Calculated properties

RPBE//r2SCAN+rVV10 run on β-Si3N4(0001) with 6.0 NH2 and 6.0 NH per nm², reaction N-H* + SiH2Cl2 → N-SiH2Cl* + HCl (first ligand exchange), 1.50 nm² cell (remark: r2SCAN+rVV10 missed its lab check on barriers; the saddle may be that of another motion) finished: activation energy (largest minimum-to-saddle rise) = 0.64 eV
rev-vdW-DF2//r2SCAN+rVV10 run on otherwise clean GaP(001)-(2×4) with mixed dimers, reaction C2H5* + H* → C2H6(g) (recombinative desorption) at the two atoms of one dimer (Ga-C2H5 and P-H), lateral cell size 2.36 nm² (remark: r2SCAN+rVV10 missed its lab check on barriers; a higher saddle may lie on the way; the surface rearranged as it relaxed) finished: reaction barrier = 1.52 eV, back-reaction barrier from the surface-bound products = 1.58 eV
r2SCAN+rVV10 run on hydroxylated hexagonal La2O3(0001), with 10.0 OH per nm², reaction O-H* + O-Zr(NEtMe)3* → (O)2Zr(NEtMe)2* + HNEtMe (later ligand exchange; following O-H* + Zr(NEtMe)4 → O-Zr(NEtMe)3* + HNEtMe; the grafted Zr is bonded to one O and one OH of the surface), 1.20 nm² cell (remark: this method missed its lab check on barriers) finished: ΔE‡ = 0.24 eV, reverse barrier height with respect to the products in their adsorbed state = 0.78 eV, ΔE‡_overall, largest rise from any state to a subsequent one, desorption step included = 0.85 eV
ωB97M-V//r2SCAN+rVV10 run on Si0.5Ge0.5(100), with OH on each dimer's Si and H on its Ge, on alternate sides of the row, etch step (*GeH)(*Si)2Si(OH) + HF(g) → (*GeH)(*Si)SiF(OH) + *SiH (HF breaking the Si-Si back bond), at a site where one Si atom starts bonded to O at 1.66, Si at 2.35, Si at 2.37, Ge at 2.47 Å, 1.22 nm² cell (remark: r2SCAN+rVV10 missed its lab check on barriers; one random arrangement of the alloy) finished: energy barrier from the adsorbed state = 1.86 eV, ETS relative to the separated reactants = 1.21 eV, backward reaction barrier = 2.31 eV
RPBE//r2SCAN+rVV10 run on α-cristobalite SiO₂(101) with a single-silanol surface concentration of 4.9 × 10¹⁴ cm⁻², reaction O-Si(SiCl3)Cl2* + H2O2 → O-Si(SiCl3)Cl(OOH)* + HCl (co-reactant's ligand exchange; following O-H* + Si2Cl6 → O-Si(SiCl3)Cl2* + HCl; the grafted Si is bonded to one O of the surface; SiCl3 = trichlorosilyl), lateral cell size 1.63 nm² (remark: r2SCAN+rVV10 missed its lab check on barriers) finished: reaction barrier with respect to the adsorbed initial state = 0.83 eV, energy of the transition state with respect to the infinitely separated reactants = 0.86 eV, back-reaction barrier from the surface-bound products = 0.85 eV, effective activation barrier E_eff (maximum height of any state above any preceding state, desorption included) = 0.86 eV
RPBE//r2SCAN+rVV10 run on clean Si(001)-(2×1) surface, εxx = εyy = +1.5%, reaction SiH2Cl2(g) → SiHCl2* + H* (dissociative adsorption) at the two atoms of one dimer (bare Si and bare Si), lateral cell area of 2.44 nm² (remark: r2SCAN+rVV10 missed its lab check on barriers) finished: energy barrier measured from the adsorbed state = 0.06 eV
RPBE//r2SCAN+rVV10 run on bare Ta(110) facet, reaction Hf(NMe2)4 → Hf(NMe2)3* + NMe2* (dissociative adsorption), lateral cell area of 1.23 nm² (remark: r2SCAN+rVV10 missed its lab check on barriers) finished: energy barrier measured from the adsorbed state = 0.65 eV, TS energy vs. separated reactants = 0.56 eV, backward reaction barrier = 0.04 eV
rev-vdW-DF2//r2SCAN+rVV10 run on clean (101̄0) facet of GaN, etch step CCl4(g) → CCl3 (on 2 Ga) + Cl (on 1 Ga), where the CCl3 is held only through its Cl, with no bond from its C to the surface (CCl4 breaking its C-Cl bond), 0.99 nm² slab model (remark: not checked against measurements; a structure isn't fully relaxed; the path was followed in a higher electronic state) finished: activation energy Ea with respect to the adsorbed reactant state = 0.39 eV, ETS (relative to separated reactants) = -0.33 eV, overall Ea (max. rise from any state to a later state) = 0.39 eV
RPBE//r2SCAN+rVV10 run on amorphous Ta₂O₅ with a surface OH concentration of 4.7 × 10¹⁴ cm⁻², etch step *Ta + *OH + HF(g) + H2O(g) → *Ta-F + H2O(g) + H2O(g) (HF turning OH into H2O, with H2O as the proton's relay), at a site with one Ta that starts bonded to O at 1.88, O at 1.89, O at 1.90, O at 1.91 and O at 2.05 Å, 1.27 nm² cell (remark: not checked against measurements; one patch of a glass that a learned potential made; the saddle may be that of another motion; the surface is metastable, as it has a lower form) finished: activation energy Ea with respect to the adsorbed reactant state = 0.47 eV, ETS (relative to separated reactants) = -0.38 eV, energy barrier for the back reaction from the adsorbed product complex = 0.82 eV
rev-vdW-DF2//r2SCAN+rVV10 run on Ge(111):H (1 H per top Ge), etch step (*Ge)GeHF2 → *GeF + GeHF(g) (GeHF leaving), 1.25 nm² slab model (remark: r2SCAN+rVV10 missed its lab check on barriers; the products lie above the transition state; the saddle covers only part of the step) finished: E_act = 1.19 eV, ΔE_overall (maximum of later-state minus earlier-state energy, incl. desorption) = 1.71 eV
r2SCAN on r2SCAN+rVV10 geometries run on amorphous Y2Si2O7, reaction Si-O + HF → Si-F + H-O of one molecule with one Si-O bond, at the bond with the lowest transition state found (remark: barely checked against measurements; a learned potential made the glass; probably about 0.2 eV too low, to judge by coupled cluster on molecules; the search is unsure in glasses with a metal; the molecule may have easier ways to react; the attacked bond doesn't fully break; includes the molecule's move from another atom, where it may react more easily) finished: E_act with respect to the molecule's most favorable state next to the bond = 0.23 eV
r2SCAN+rVV10 run on monoclinic ZrO₂(1̄11) bearing 4.5 bridging OH per nm² (hydroxylated), reaction O-H* + AlCl3 → O-AlCl2* + HCl (first ligand exchange), lateral cell size 1.33 nm² (remark: this method missed its lab check on barriers; no saddle was found) finished: reaction barrier with respect to the adsorbed initial state = 1.56 eV
RPBE//r2SCAN+rVV10 run on clean AlN(11-20), reaction Si2H6(g) → SiH3* + SiH3* (dissociative adsorption; SiH3 goes to the N atom and SiH3 to the Al atom) at two bonded surface atoms (bare Al and bare N), 1.07 nm² cell (remark: r2SCAN+rVV10 missed its lab check on barriers; a higher saddle may lie on the way) finished: reaction barrier with respect to the adsorbed initial state = 0.35 eV, energy of the transition state with respect to the infinitely separated reactants = -0.21 eV, ΔE‡_rev = 0.79 eV
r2SCAN+rVV10 run on six-coordinated surface site of ScF₃(100), ligand transfer F* + HCl → Cl* + HF, which hands Cl to a top Sc atom (originally bonded to 6 F), A = 1.62 nm² per surface cell (remark: this method missed its lab check on barriers; a barrierless path may exist; a higher saddle may lie on the way; a lower path may exist) finished: energy barrier from the adsorbed state = 0.04 eV, ETS relative to the separated reactants = -0.35 eV, energy barrier of the back reaction from the adsorbed products = 0.76 eV
HSE06-D3(BJ)//r2SCAN+rVV10 run on ZnF₂(110) with an extra ZnF₂ formula unit, ligand transfer F* + AlCl(CH3)2 → Cl* + AlF(CH3)2, which hands Cl to the added Zn atom (originally bonded to 5 F), A = 1.65 nm² per surface cell (remark: r2SCAN+rVV10 missed its lab check on barriers; a higher saddle may lie on the way) finished: energy barrier from the adsorbed state = 0.35 eV, ETS relative to the separated reactants = -2.04 eV, energy barrier of the back reaction from the adsorbed products = 0.43 eV
r2SCAN on r2SCAN+rVV10 geometries run on amorphous TiSi2O6, reaction Ti-O + NH3 → Ti-NH2 + H-O of one molecule with one Ti-O bond, at one 1.82 Å bond picked for a low transition state, with the attacked Ti bonded to 6 O, and the leaving O to 1 Si and 1 Ti at an angle of 140° to the bond (remark: barely checked against measurements; a learned potential made the glass; other bonds change too; probably about 0.2 eV too low, to judge by coupled cluster on molecules; the search is unsure in glasses with a metal; includes the molecule's move from another atom, where it may react more easily; the attacked bond doesn't fully break) finished: E_act with respect to the molecule's most favorable state next to the bond = 1.16 eV
r2SCAN+rVV10 run on monoclinic HfO₂(1̄11) with hydroxyl coverages of 2.3 OH/nm² (terminal) and 2.3 OH/nm² (bridging), reaction O-ZnEt* + H2O → O-Zn(OH)* + C2H6 (co-reactant's ligand exchange; following O-H* + ZnEt2 → O-ZnEt* + C2H6; the grafted Zn is bonded to one O and one OH of the surface), lateral cell area of 1.31 nm² (remark: this method missed its lab check on barriers; a higher saddle may lie on the way) finished: energy barrier measured from the adsorbed state = 1.02 eV, TS energy vs. separated reactants = -0.36 eV, reverse barrier height with respect to the products in their adsorbed state = 1.26 eV
r2SCAN+rVV10 run on HfF4(-111), ligand transfer F* + HCl → Cl* + HF, which hands Cl to a top Hf atom (originally bonded to 6 F), 1.78 nm² cell (remark: this method missed its lab check on barriers; the barrier may be largely the molecule's release from another site) finished: energy barrier from the adsorbed state = 0.41 eV, ETS relative to the separated reactants = -0.11 eV, energy barrier of the back reaction from the adsorbed products = 0.11 eV
RPBE//r2SCAN+rVV10 run on amorphous InGaZnO₄ with 6.9 × 10¹⁴ OH groups/cm², reaction O-H* + GaCl3 → O-GaCl2* + HCl (first ligand exchange), lateral cell size 1.16 nm² (remark: r2SCAN+rVV10 missed its lab check on barriers; one patch of a glass that a learned potential made) finished: reaction barrier with respect to the adsorbed initial state = 1.21 eV, energy of the transition state with respect to the infinitely separated reactants = 0.20 eV, Eb,rev (largest rise from a minimum to a transition state) = 0.23 eV, effective activation barrier E_eff (maximum height of any state above any preceding state, desorption included) = 1.21 eV
RPBE//r2SCAN+rVV10 run on hydroxylated α-Al₂O₃(0001) with 15.3 bridging OH/nm², reaction O-AlMeCl* + O3 → O-AlCl(OOOMe)* (oxidant's insertion; following O-H* + AlMe2Cl → O-AlMeCl* + CH4; the grafted Al is bonded to one O and two OH of the surface), lateral cell area of 1.37 nm² (remark: not checked against measurements; a barrierless path may exist; a higher saddle may lie on the way; its electronic state is in doubt; one determinant describes ozone poorly; the saddle covers only a later part of the step) finished: activation energy relative to the initial point of the path = 0.12 eV
r2SCAN+rVV10 run on otherwise bare AlSb(110), reaction PH3(g) + Cl* → PH2* + HCl(g) (exchange with a surface group; the molecule's H atom bonds to the surface group's Cl atom, and the rest of the molecule stays on the surface) at a surface Al atom, neighbouring Sb site occupied by H, cell area 1.61 nm² (remark: not checked against measurements; no saddle was found) finished: energy barrier measured from the adsorbed state = 2.30 eV
ωB97M-V//r2SCAN+rVV10 run on (011̄2) facet of InF₃, ligand transfer F* + Zn(CH3)2 → CH3* + ZnF(CH3), which hands CH3 to a top In atom (originally bonded to 6 F), A = 1.17 nm² per surface cell (remark: r2SCAN+rVV10 missed its lab check on barriers; a barrierless path may exist; a lower path may exist; the saddle may be that of another motion) finished: energy barrier from the adsorbed state = 0.00 eV, ETS relative to the separated reactants = -0.36 eV, energy barrier of the back reaction from the adsorbed products = 0.94 eV
rev-vdW-DF2//r2SCAN+rVV10 run on H-precovered InN(0001), reaction GeH4(g) + H* → GeH3* + H2(g) (exchange with a surface group; the molecule's H atom bonds to the surface group's H atom, and the rest of the molecule stays on the surface) at a surface In atom, θ(H) = 3/4, in-plane cell area 1.30 nm² (remark: not checked against measurements) finished: energy barrier measured from the adsorbed state = 0.75 eV, TS energy vs. separated reactants = 0.28 eV, reverse barrier height with respect to the products in their adsorbed state = 0.88 eV
r2SCAN+rVV10 run on clean MgO(100) slab, ligand transfer O* + TaF5 → O-TaF4* + F*, which hands F to a top Mg atom (originally bonded to 5 O), A = 1.41 nm² per surface cell (remark: not checked against measurements; a higher saddle may lie on the way; a lower path may exist; the saddle may be that of another motion) finished: energy barrier from the adsorbed state = 2.83 eV, ETS relative to the separated reactants = -0.52 eV, backward reaction barrier = 0.12 eV